Simulation summary

compound, space group, method, VB1–VB2 splitting [eV]
C34H22N4O8, P-1, r2SCAN+rVV10, 0.35
GaIn2YS6, C2/c, r2SCAN+rVV10, 0.21
K2Rb3CsI6, C2/m, r2SCAN+rVV10, 0.00
AgSbF4, I4_1md, DFT (r2SCAN), 1.71